1. BF₄Na [I4̄2m]: HSE06, on the structure from HSE06, of the electrons alone refractive index n (HSE06) 1.304, HSE06 birefringence 0.007 [measured: BF4Na (ferruccite): refractive index = 1.3012 (at 589 nm, orthorhombic)]
2. F₆Li₂MgSr [P1]: HSE06, on the structure from HSE06, of the electrons alone refractive index n (HSE06) 1.376, HSE06 birefringence 0.011